[r2SCAN+rVV10 on rescaled rev-vdW-DF2 geometries] In in place of one Pt atom in the top plane of the Pt(111) surface (remark: the same calculation in rev-vdW-DF2 missed its lab check on pure metals): substitution energy (In taken from gaseous InH3 minus 3/2 H2, Pt returned to solid Pt) = -4.36 eV, segregation energy (from the like site 4.6 Å deep, negative if this site is favored) = -0.64 eV
[scalar-relativistic Hartree-Fock] isolated neutral S–I atom pair, lowest electronic state found, classical scattering by the repulsive part of the potential, by centre-of-mass energy (remark: not checked against measurements): momentum-transfer cross section (at 100 eV) = 4.69 Å², momentum-transfer cross section (at 300 eV) = 2.74 Å², momentum-transfer cross section (at 1000 eV) = 1.37 Å², momentum-transfer cross section (at 3000 eV) = 0.653 Å²
[ωB97M-V//ωB97X-D3(BJ)] breakup of the gaseous V(SH)⁺ ion into a singly charged vanadium cation and neutral SH (remark: not checked against measurements): dissociation energy at 0 K = 2.75 eV
[ωB97X-D3(BJ)] gaseous TaCl5(C2H4)⁻, doublet, anion of: pentachloro(ethylene)tantalum: zero-point energy = 1.653 eV